Calculated properties

crystal & symmetry & functional & mixing energy relative to CsPbBr$_3$ and CsSnBr$_3$ in the P4/mbm structure [meV/atom] \\
\hline
tetragonal Cs$_2$SnPbBr$_6$ & P4/m & r2SCAN & 1.626 \\